{"compound": "reaction Al(N(CH3)2)2(CH3)* → Al(N(CH3)2)2* + CH3* on Al-terminated Al3Ti(110)", "method": "RPBE//rev-vdW-DF2", "remark": "this method puts whole depositions too far uphill", "reaction energy with each species adsorbed separately [eV]": 0.11}
{"compound": "orthorhombic Hf0.5Zr0.5O2 between W(001) electrodes with 6.0 more O per nm²", "system": "added O atom (bonded to 4 W at 1.95 to 2.12 Å; in the electrode's outer plane that the polarization points away from) at interstitial O (in the electrode's outer plane that the polarization points away from) in a stack", "method": "LAK ΔSCF on r2SCAN geometries", "remark": "atoms' shifts narrowly missed their lab check; one small model of the interface; the stack has a lower, rebuilt form; the oxide's binding energies are probably too high", "BE(O 1s) from the Fermi level after calibration against a single measured line [eV]": 532.00}